Computed values

Ru3FeGa2 [P4/mmm] / PBEsol+DMFT / largest paramagnetic-state d-shell local moment at long times 2.368 μB / max. instantaneous d moment 2.667 μB
tetragonal AlCo4Ti3 [P4/mmm], Ga dopant on an Al site (Ga_Al), 1/4 substitution / PBEsol+DMFT / largest paramagnetic-state d-shell local moment at long times 0.405 μB / max. instantaneous d moment 1.606 μB
Cr2Co3Ir3 [Fmmm] / PBEsol+DMFT / largest paramagnetic-state d-shell local moment at long times 1.158 μB / max. instantaneous d moment 2.377 μB / quasiparticle mass enhancement 1.919
Sc2Ni3Si [P63/mmc] / PBEsol+DMFT / largest paramagnetic-state d-shell local moment at long times 0.045 μB / max. instantaneous d moment 1.017 μB / quasiparticle mass enhancement 1.170
Fe5W3B8 [C2] / PBEsol+DMFT / largest paramagnetic-state d-shell local moment at long times 1.165 μB / max. instantaneous d moment 1.993 μB / quasiparticle mass enhancement 2.700
tetragonal Al4CuTi [I4/mmm], W dopant on a Ti site (W_Ti), 1/4 substitution / PBEsol+DMFT / largest paramagnetic-state d-shell local moment at long times 0.395 μB / max. instantaneous d moment 1.702 μB
Mg6Ni2Ag [C2/m] / PBEsol+DMFT / largest paramagnetic-state d-shell local moment at long times 0.056 μB / max. instantaneous d moment 0.848 μB / quasiparticle mass enhancement 1.125
tetragonal Co5Rh4 [I4/mmm] / PBEsol+DMFT / largest paramagnetic-state d-shell local moment at long times 0.791 μB / max. instantaneous d moment 1.664 μB / quasiparticle mass enhancement 1.959
tetragonal Ir3Ru [I4/mmm], Pt dopant on an Ir site (Pt_Ir) (site 2 of 2), 1/24 substitution / PBEsol+DMFT / largest paramagnetic-state d-shell local moment at long times 0.118 μB / max. instantaneous d moment 1.565 μB
Ni2Ge [P63/mmc], Mn substituting for Ge, 16.7% Mn / PBEsol+DMFT / largest paramagnetic-state d-shell local moment at long times 3.718 μB / max. instantaneous d moment 3.846 μB
tetragonal Cu2PtCo [I-4m2] / PBEsol+DMFT / largest paramagnetic-state d-shell local moment at long times 1.732 μB / max. instantaneous d moment 1.909 μB
tetragonal scheelite bismuth vanadium tetraoxide, Co dopant on a Bi site (Co_Bi), 1/4 substitution / PBEsol+DMFT / largest paramagnetic-state d-shell local moment at long times 3.710 μB / max. instantaneous d moment 3.749 μB